First-principles data

Compound & System & Theory & Net spin on all the Ag atoms [electrons] & Net spin on all the Al atoms [electrons] & Net spin on all the N atoms [electrons] \\
\hline
AlN & substitutional silver impurity at the aluminum site (AgAl), spin-1/2 defect with charge -1 in a roughly C_3v configuration & HSE06 & 0.32 & 0.01 & 0.67 \\